Simulation summary

1. HfBaSe₃ (space group P-1): optPBE-vdW formation energy from the elements -1.70 eV per atom
2. Al₅Ga₃Sb₈ (space group R3m): PET-OMAD-S (machine-learned potential) incompressibility 48 GPa
3. LaZn₂As₂ (space group P-3m1): r²SCAN density of electronic states g(E) within roughly 0.2 eV on either side of the Fermi level 0.354 states/eV per atom, polarization-averaged intraband plasma energy 3.934 eV, Drude plasma frequency for light polarized in the basal plane 4.715 eV, Drude ħω_p (c-axis component) 1.400 eV, directionally averaged resistivity–mean free path product 19.95 10⁻¹⁶ Ω m², product of resistivity and electron mean free path in the ab plane 14.07 10⁻¹⁶ Ω m²
4. Al₄N₃P (space group P-43m), ε_biax = +0.75% in the (001) plane: vdW-DF-cx E_strained − E_unstrained 0.852 meV per atom, average in-plane normal stress (+ tensile, − compressive) 1.429 GPa
5. In₂ICl (space group C2/m): GGA-PBEsol Cl–neighbour distance averaged over the 3 closest atoms 2.871 Å
6. NiMn (space group P-6m2): PBEsol+DMFT (remark: not the ground state) largest persistent d-electron local moment in the paramagnet 1.430 Bohr magnetons, maximum short-time (τ = 0) d-shell moment 2.459 Bohr magnetons, quasiparticle mass enhancement 1/Z 2.435
7. Ga₃PdIr₂ (space group P4/mmm): GGA-PBEsol density of electronic states g(E) within roughly 0.2 eV on either side of the Fermi level 0.255 states/eV per atom, polycrystalline shear modulus in the Voigt-Reuss-Hill approximation 61.40 GPa, E_Hill 167.7 GPa, C11 357.9 GPa, C12 106.6 GPa, C13 176.3 GPa
8. double perovskite Sr2AlTaO6 (space group Fm-3m), +3% biaxial strain in the (110) plane: BLYP ε_∞ (isotropic average) 4.228, long-wavelength refractive index n_∞ averaged over polarisation directions 2.056
9. Na2InGaTe4 (space group I-4): WC hole conductivity effective mass (directional harmonic mean) 0.391 m₀
10. Al₃Ga₂N₅ (space group R3m): PET-OMAD-S (machine-learned potential) lowest ω_opt(Γ) (< 0 if imaginary) 93.38 cm⁻¹, mean phonon thermal conductivity κ_ph at a temperature of 300 K 114.2 W/(m K), lattice contribution to the thermal conductivity normal to the c axis at 300 K 139.1 W/(m K), orientation-averaged phonon thermal conductivity at 300 K for isotopically pure material 121.3 W/(m K)
11. Sc₆N₃S₂O (space group C2/m): MACE-MPA-0 (machine-learned potential) formation energy from the elements -2.09 eV per atom
12. CuAu₅ (space group P-3m1): optPBE-vdW density of electronic states g(E) within roughly 0.2 eV on either side of the Fermi level 0.297 states/eV per atom
13. Ge₃Si₇ (space group Imm2), uniaxial [010] strain of +1%: HSE lowest ω_opt(Γ) (< 0 if imaginary) 85.20 cm⁻¹
14. GeSn₂Se₆ (space group C2/m): r2SCAN+rVV10 theoretical density 5.710 g/cm³, average nearest-neighbor distance ⟨d_NN⟩ 2.633 Å, a-axis length 14.05 Å, unit cell dimension b 3.752 Å, lattice parameter c 9.012 Å, lattice parameter β (conventional cell) 106.3 deg
15. Zn₂Ni₂NbTi (space group P-3m1), uniaxial [1-100] strain of +1%: GGA-PBEsol lowest ω_opt(Γ) (< 0 if imaginary) 104.5 cm⁻¹
16. InAlO3 (space group R-3): r²SCAN theoretical energy gap 3.34 eV
17. TaWS3Se (space group P3m1): HSE06+D3(BJ) V/N 18.1 Å³ per atom
18. In₂Al₂AsBi₃ (space group P3m1): rev-vdW-DF2 (remark: doubtful: it includes the strain energy of another functional's geometry) formation energy from the elements 0.03 eV per atom
19. AlZnPTe (space group R3m): OFR2 V/N 23.7 Å³ per atom
20. PbN₃Cl (space group P2₁/m), uniaxial [001] strain of +1.6%: HISS theoretical smallest valence-to-conduction band gap at the same k-point 4.189 eV
21. PtSnZr₂Se₄Te₄ (space group Cm): HSE06+D3(BJ) formation energy from the elements -0.78 eV per atom
22. InAl₅Mg₂ (space group C222): HSE V/N 18.8 Å³ per atom
23. BaBi2S2O4 (space group C2): r²SCAN formation energy from the elements -1.15 eV per atom
24. InAuAgBS₄ (space group I-4): PBEsol+D3(BJ) (remark: doubtful: it includes the strain energy of another functional's geometry) formation energy from the elements -0.34 eV per atom
25. L12 Rh₃Zr (space group Pm-3m): r2SCAN-L density of electronic states g(E) within roughly 0.2 eV on either side of the Fermi level 0.891 states/eV per atom, avg. Fermi velocity v_F 4.331 10⁵ m/s
26. AlTi₂C (space group R3m): SevenNet-0 (machine-learned potential) (remark: without LO-TO splitting) highest phonon wavenumber at q = 0 (without LO–TO splitting) 539 cm⁻¹
27. Ag₂CaTe₂ (space group P-3m1): MS2 V/N 26.7 Å³ per atom
28. In₂Cu₂Ni₂TiZr (space group P-4m2), with the lattice vectors of ZrTiPd₂Cu₂In₂: MACE-MPA-0 (machine-learned potential) (remark: without LO-TO splitting) highest phonon wavenumber at q = 0 (without LO–TO splitting) 177 cm⁻¹
29. MgAl2O4 (space group Cmcm), -0.5% uniaxial strain along [001]: MACE-MPA-0 (machine-learned potential) E_strained − E_unstrained 0.242 meV per atom, uniaxial tensile stress (negative in compression) -1.750 GPa
30. Si3GeO8 (space group R-3): GGA-PBEsol theoretical energy gap 2.87 eV
31. AuNi₄ (space group R-3m), pressure: 2 GPa: CHGNet 0.3.0 (machine-learned potential) lowest ω_opt(Γ) (< 0 if imaginary) 18.28 cm⁻¹
32. CdMgCa₂Sr₂As₂Sb₂ (space group Cm): HSE theoretical density 4.398 g/cm³, average nearest-neighbor distance ⟨d_NN⟩ 2.875 Å, a-axis length 17.19 Å, unit cell dimension b 4.510 Å, lattice parameter c 7.651 Å, lattice parameter β (conventional cell) 90.12 deg